DFT results

MgIn2SnAs4 in I-42m (at 2 GPa) was studied in DFT-r2SCAN (remark: without LO-TO splitting), where its ω<sub>max</sub>(Γ) equals 306 cm⁻¹.

Within DFT-PBEsol, In3Al2P4Sb in R3m is found to have an E<sub>f</sub> of -0.2 eV/atom.

CaMnRhP2 in I-4m2 (+1% uniaxial strain along [100]) was studied in MACE-MPA-0 (machine-learned potential), where its volume equals 16 Å³/atom.

In6PN4Sb in P3m1 was studied in DFT-PBEsol, where its B<sub>0</sub> equals 64 GPa.

Within DFT (LDA), In3AlAs4 in I-42m is found to have a computed E<sub>g</sub>^dir of 0.205 eV.

Within DFT-HSE06, BaAu<sub>2</sub> in P6/mmm, #191 (remark: without LO-TO splitting) is found to have an ω<sub>max</sub>(Γ) of 103 cm⁻¹.

CaCdZn<sub>2</sub>S<sub>4</sub> in Amm2, #38 was studied in DFT-PBEsol, where its lowest zone-centre optic mode frequency (negative when imaginary) equals 44.69 cm⁻¹, its average high-frequency dielectric constant equals 5.674 and its directionally averaged long-wavelength refractive index equals 2.382.

magnesium carbodiimide in R-3m, #166 (uniaxially strained by -0.8% along [11-20]) was studied in DFT-PBEsol, where its volume equals 11 Å³/atom.